Computed values

- Ba2PtH4 (I4/mmm): DFT-r2SCAN (remark: doubtful: two programs disagree under PBEsol) hole mass (harmonic mean over directions) 1.162 m_e